Calculated properties

When a neutral C vacancy (site 1 of 3) in NbTi5C6 (P-3m1) (48-atom cell) is calculated with SG4, the mean density of states in a window of roughly ±0.4 eV centred on EF is 0.260 states/eV per atom.
We ran EAM (force field) on the (10-10) surface of Ti2FeAl3 (P63/mmc) (8.7 Å film) and found that its specific surface energy is 1.12 J/m².
We ran PBEsol on Ta4CdC2P (Amm2) (remark: doubtful: it relaxed to a cell whose proportions differ from the given one's by over 8%) and found that its mean density of states in a window of roughly ±0.4 eV centred on EF is 0.311 states/eV per atom.
We ran r2SCAN on orthorhombic W2CoPt4Cu (Pmmm) and found that its mean density of states in a window of roughly ±0.4 eV centred on EF is 0.990 states/eV per atom and its highest spin moment of any atom is 1.962 μB.